Simulation summary

## ordered Zr₀.₅Ti₀.₅Zn₂ (F4̄3m, cubic), (001) plane strained biaxially by +1.5%
r2SCAN results
remark: without LO-TO splitting
highest-frequency Γ mode without LO–TO splitting: 281 1/cm

## ordered Ga₂Te₁.₅Se₁.₅ (P1, triclinic), P = 6 GPa
HISS results
volume per atom: 24.9 Å3/atom

## CdAg (P4/nmm, tetragonal)
PBEsol results
DOS near EF (about ±0.2 eV): 0.254 states/eV per atom
avg. Fermi velocity vF: 12.63 10⁵ m/s
Drude ħω_p (rms average over x, y and z): 8.882 eV
ωp (basal plane): 9.069 eV
c-axis Drude plasma frequency: 8.496 eV
ρ × λ (directional average): 9.297 10⁻¹⁶ Ω m²

## γ-InSe (R3m, rhombohedral), (0001) plane strained biaxially by -2%
HSEsol results
calculated smallest valence-to-conduction band gap at the same k-point: 1.439 eV
experiment: unstrained InSe (rhombohedral, R3m): smallest direct gap = 1.35 eV

## W₄VRu (P4/mmm, tetragonal)
HSE06 results
DOS near EF (about ±0.2 eV): 0.571 states/eV per atom

## HfTi3C2As2 (P3m1)
MACE-MPA-0 (machine-learned potential) results
incompressibility: 169 GPa

## ZnAl₂Se₄ (P4̄2m, tetragonal), -0.75% uniaxial strain parallel to [110]
HISS results
calculated smallest valence-to-conduction band gap at the same k-point: 3.594 eV
ΔE vs. the undeformed cell: 0.408 meV atom⁻¹
uniaxial tensile stress (negative in compression): -0.738 GPa
experiment: unstrained ZnAl2Se4 (I-4): band gap = 3.68 eV (single crystal, 10 K, direct, from A exciton series limit, E||c, excitonic reflection spectra)

## GaSe (C2/m, monoclinic), fixed GaTe cell
HSE06+D3(BJ) results
calculated smallest valence-to-conduction band gap at the same k-point: 1.331 eV
experiment: unstrained GaSe (phase not stated): smallest direct gap = 2.0 eV (single crystal, 298 K, E0 reflection peak at zone centre, same for both polarizations)

## FrAu₃SeS (Cm, monoclinic)
PBEsol results
maximum phonon frequency at Γ (simulation cell): 335.7 1/cm
alloy formation enthalpy from the P3̄m1 parent compounds FrAu₃Se₂ and FrAu₃S₂: 2.64 meV atom⁻¹

## FeTe (P63/mmc)
r2SCAN results
calculated band gap: 0.00 eV

## ordered Mg₀.₂₅Cd₀.₇₅B₂ (P6/mmm, hexagonal)
PBEsol results
incompressibility: 158 GPa

## Pd3RhCo6 (Amm2)
r2SCAN results
magnetic moment: 1.32 μ_B/atom

## hcp Ag
SCC-DFTB (tight binding) results
remark: without LO-TO splitting
highest-frequency Γ mode without LO–TO splitting: 108 1/cm

## PbCaS₂ (R3̄m, rhombohedral)
r2SCAN results
volume per atom: 25.1 Å3/atom

## CdSiO3 (R-3)
SevenNet-0 (machine-learned potential) results
remark: without LO-TO splitting
highest-frequency Γ mode without LO–TO splitting: 756 1/cm

## Zr₂Ni₂GaSb (I4̄2d, tetragonal)
r2SCAN results
volume per atom: 18.0 Å3/atom